Computed values

ReTe2 [No. 164] / revPBE (remark: doubtful: it includes the strain energy of another functional's geometry) / formation energy 0.31 eV per atom
Sn2C3Si3 [No. 156] / MACE-MPA-0 (machine-learned potential) / formation energy 0.48 eV per atom
Au4Ag [No. 12] / PBE (remark: doubtful: it includes the strain energy of another functional's geometry) / formation energy -0.01 eV per atom
Li2Eu2Sn [No. 43] / PBE+U / formation energy -0.33 eV per atom
GeSiCSn [No. 160] / rev-vdW-DF2 / formation energy 0.20 eV per atom
Ta5WN3 [No. 8] / MACE-MPA-0 (machine-learned potential) / formation energy -0.79 eV per atom
LaMnGe2 [No. 141] / PBE / formation energy -0.49 eV per atom
CaCu5 [No. 191] / PBE / formation energy -0.13 eV per atom
Rb2WO4 [No. 227] / r2SCAN (remark: doubtful: it includes the strain energy of another functional's geometry) / formation energy -2.31 eV per atom
InGaO3 [No. 155] / SevenNet-0 (machine-learned potential) / formation energy -1.68 eV per atom
Na2O [No. 62] / r2SCAN / formation energy -1.30 eV per atom; vs observed: Na2O (α, cubic): formation enthalpy -418 kJ/mol (298 K)
CoSi [P63/mmc] / PBE / formation energy 0.17 eV per atom; vs observed: CoSi (FeSi type, P213): formation enthalpy -24 kcal/mol, or -0.52 eV/atom